hydroxyl-terminated monoclinic HfO2(-111) with 2.3 terminal and 2.3 bridged OH per nm², band of the antisymmetric C-H stretch of CH3 bonded to Al and Hf (one mode per cell) at the reacting site after the step O-H* + AlMe3 → O-AlMe2* + CH4, lateral cell size 1.3 nm²
functional: rev-vdW-DF2
remark: such values missed their lab check in r2SCAN+rVV10; the product may have lower forms
harmonic vibrational frequency: 3007 cm-1

α-cristobalite SiO2(101) surface with 4.9 single silanol groups per nm², band of the torsion of OH bonded to Ge (mixed with the Ge-O stretch of OH bonded to Ge; the higher in wavenumber of 2 such; one mode per cell) at the reacting site after the step Ge-O-H* + Hf(NMe2)4 → Ge-O-Hf(NMe2)3* + HNMe2 (earlier: GeCl4 binds at O-H and loses Cl as HCl, then H2O replaces the grafted group's Cl with OH, releasing HCl (three times)), lateral cell size 1.6 nm²
functional: r2SCAN+rVV10
remark: such values missed their lab check in r2SCAN+rVV10; the product may have lower forms
harmonic vibrational frequency: 775 cm-1
harmonic wavenumber ν̃ of the deuterated analogue (D instead of H): 556 cm-1